Crystal, Space group, System, Theory, Remark, Result
"extra Rh atom in organosilicate glass (SiCOH), CH2 bridge fraction 25%", -, "q = +1, midgap Fermi level, mean over the most stable site in each supercell", PBEsol on r²SCAN geometries, not checked against measurements; the glass is a bond-switching model; this method may prefer other sites, solution energy (against bulk Rh) 4.79 eV; solution energy (against a free Rh atom) -1.89 eV
Ti2AlC, P6_3/mmc, substitutional Y impurity at the Al site, RPBE on r²SCAN geometries, not checked against measurements, solution energy (against bulk Y and bulk Al) 1.58 eV
MoN, Pnma, "one Br atom captured by the N monovacancy, Br coordinated by 6 Mo and 8 N, vacancy formation energy included, Br referenced to Br2 gas and removed N to elemental N", r²SCAN+rVV10 on rescaled r²SCAN geometries, "not checked against measurements; the defect's cell may have distorted, which slightly raises its energy", solution energy (without zero-point energy) 6.02 eV; solution energy (with zero-point energy from r2SCAN) 6.06 eV
TiTaN2, I4_1/amd, "interstitial Ga atom, ordered alloy", RPBE on r²SCAN geometries, not checked against measurements; it pushes an atom of N off its site, solution energy (against bulk Ga) 8.86 eV
ZrN, Fm-3m, "S trapped at a vacancy of N, S next to 6 Zr, including the vacancy's formation, S taken from H2S with release of H2, removed N referred to the pure element", DFT-r2SCAN, not checked against measurements, solution energy (without zero-point energy) 2.81 eV; solution energy (with zero-point energy) 2.75 eV
Ni3Al, Pm-3m, "interstitial I, most stable site, I taken from I2 gas", RPBE on rescaled r²SCAN geometries, "not checked against measurements; run without spin, though r2SCAN would give the crystal moments; the lowest interstitial has a host atom off its site, which may take a high barrier to reach; in the undisturbed crystal it would dissolve less, bind to vacancies much more strongly and perhaps move faster; the small cell strains the interstitial, raising its energy", solution energy (without zero-point energy) 6.07 eV; solution energy (with zero-point energy from r2SCAN) 6.10 eV
an extra Rh atom in amorphous La2Si2O7, -, "charge +1, Fermi level at mid-gap, mean over cells' lowest sites", PBEsol on r²SCAN geometries, not checked against measurements; a learned potential made the glass; the glass settled further in some cells, solution energy (against bulk Rh) 2.16 eV; solution energy (against a free Rh atom) -4.52 eV
a-MgSiO3, -, "one H2O molecule, min.-energy site, 1 cell, d(center–nearest atom) = 2.4 Å in pristine glass, min. contact d(H···O) = 1.79 Å", r²SCAN+rVV10, "not checked against measurements; a learned potential made the glass; for the intact gas, which may also react with the glass", "solution energy (from the free gas, negative if bound) -0.91 eV; zero-point correction to the solution energy 0.14 eV"
Ti5Si3, P6_3/mcm, "substitutional K impurity at the Si site, rich limits from the elemental reference phases or the onset of spontaneous vacancy formation, neglecting secondary compound phases", DFT-r2SCAN, not checked against measurements, "solution energy (Ti-rich, K from bulk K) 6.02 eV; solution energy (Si-rich, K from bulk K) 8.19 eV"
AuAl2, Fm-3m, substitutional Mn impurity at the Al site, RPBE on r²SCAN geometries, not checked against measurements, solution energy (against bulk Mn and bulk Al) 0.84 eV
Ti2CN, I41/amd, "Sn on C's site, an ordered alloy", PBEsol on r²SCAN geometries, not checked against measurements, solution energy (against bulk Sn and diamond) 8.37 eV
Mo3Si, Pm-3n, "substitutional Cr impurity at the Si site, rich limits from the elemental reference phases or the onset of spontaneous vacancy formation, neglecting secondary compound phases", DFT-r2SCAN, not checked against measurements, "solution energy (Mo-rich, Cr from bulk Cr) 0.75 eV; solution energy (Si-rich, Cr from bulk Cr) 2.08 eV"
ZrB2, P6/mmm, Sb on B's site, RPBE on r²SCAN geometries, not checked against measurements; may not be converged with the cell's size, solution energy (against bulk Sb and bulk B) 7.47 eV
interstitial Zr in amorphous W36Si14N50, -, "largest interstitial voids as initial sites, relaxed, arithmetic mean over sites", RPBE on r²SCAN geometries, not checked against measurements; a learned potential made the glass, solution energy (against bulk Zr) -1.87 eV
W, Im-3m, "interstitial Ar, most stable site, Ar next to 4 W, Ar taken from Ar gas", RPBE on rescaled r²SCAN geometries, "not checked against measurements; the small cell strains the interstitial, raising its energy", solution energy (without zero-point energy) 15.24 eV; solution energy (with zero-point energy from r2SCAN) 15.32 eV
an extra Au atom in amorphous La2O3, -, "charge +3, Fermi level at mid-gap, mean over cells' lowest sites", HSE06 on r²SCAN geometries, not checked against measurements; a learned potential made the glass; the glass settled further in some cells, solution energy (against a free Au atom) 0.31 eV
TiAlN2, I4_1/amd, "substitutional Cd impurity at the Al site, ordered alloy", optB86b-vdW on r²SCAN geometries, not checked against measurements, solution energy (against bulk Cd and bulk Al) 4.79 eV
Ta2C, P-3m1, "substitutional Ge impurity at the Ta site, rich limits from the elemental reference phases or the onset of spontaneous vacancy formation, neglecting secondary compound phases", DFT-r2SCAN, not checked against measurements, "solution energy (Ta-rich, Ge from bulk Ge) 3.53 eV; solution energy (C-rich, Ge from bulk Ge) 2.43 eV"
an extra Ni atom in hydrogenated amorphous carbon (a-C:H) with 36% H, -, "charge 0, mean over cells' lowest sites", HSE06 on r²SCAN geometries, not checked against measurements; the glass is a bond-switching model, solution energy (against a free Ni atom) -2.51 eV
Ag, Fm-3m, Co on Ag's site, optB86b-vdW on r²SCAN geometries, not checked against measurements, solution energy (against bulk Co) 1.49 eV
a-Y2Si2O7, -, "one N2 molecule, min.-energy site, 1 cell, d(center–nearest atom) = 2.39 Å in pristine glass, min. contact d(N···O) = 2.54 Å", rev-vdW-DF2 on r²SCAN+rVV10 geometries, not checked against measurements; a learned potential made the glass, "solution energy (from the free gas, negative if bound) 0.65 eV"
Ni3Si, Pm-3m, "interstitial S atom, lowest-energy site, S coordinated by 6 Ni and 2 Si, relative to gas-phase S2", PBEsol on rescaled r²SCAN geometries, "not checked against measurements; the small cell strains the interstitial, raising its energy", solution energy (without zero-point energy) 3.12 eV; solution energy (with zero-point energy from r2SCAN) 3.16 eV
V2AlC, P6_3/mmc, interstitial Sn atom, DFT-r2SCAN, not checked against measurements; it pushes an atom of Al off its site, solution energy (against bulk Sn) 4.25 eV
interstitial Mg in amorphous Ti35Al15N50, -, "largest interstitial voids as initial sites, relaxed, arithmetic mean over sites", DFT-r2SCAN, "not checked against measurements; a learned potential made the glass; an estimate, as the glass settled further at some sites", solution energy (against bulk Mg) 0.02 eV